DFT results

Crystal & Space group & Case & Theory & Isotropic ¹⁴N hfcc [MHz] & Axial part b of the ¹⁴N hyperfine interaction (A∥ = a$_{iso}$ + 2b) [MHz] & C$_Q$(¹⁴N) [MHz] & Atomic spin population (Voronoi partitioning) [electrons] \\
\hline
wurtzite aluminium nitride & P6$_3$mc & complex formed by hydrogen in an interstitial position and a zinc atom occupying an aluminum lattice site, charge +1, spin 1/2, about Cs symmetry, nucleus: N with 4 Al at 1.89 to 1.91 Å, 2.98 Å from the atom with the most spin, mean of 2 alike & PBEsol on HSE06 geometries & 0.90 & 2.42 & 0.29 & 0.046 \\